Calculated properties

| formula | symmetry | case | theory | remark | result |
|---|---|---|---|---|---|
| cubic Mo | No. 229 | interstitial N paired with interstitial O, 108-site supercell, pair separation 2.59 Å, 1 common host neighbor, N coordinated by 6 Mo and O by 4 Mo | RPBE on rescaled r2SCAN geometries | not checked against measurements; the interaction reaches far, so further shells and periodic images may matter | binding energy (positive for attraction) 0.121 eV |
| InGaZnO4 (amorphous, low density, 5.53 g/cm³) | - | Zn atom (bonded to 4 O at 1.94 to 2.04 Å) (the highest in coupling of 3 such), melt-quench model no. 1, without defects | r2SCAN with semicore states | such values missed their lab check; a learned potential made the glass | QCC C_Q for Zn-67 23.1 MHz |
| Q³ α-cristobalite SiO2(101) surface (4.9 SiOH nm⁻²) | - | band of the O-H stretch of weakly hydrogen-bonded OH bonded to Si (4 modes per cell), A_cell = 1.6 nm² | DFT (PBEsol) | not checked against measurements | surface-normal component of the infrared intensity per cell 59 km/mol |
| hexagonal Ru | No. 194 | S substitutional (SRu) | LAK + defect scattering theory | - | isotropic average of the dilute-limit defect resistivity per at.% 9.61 μΩ cm per at.% |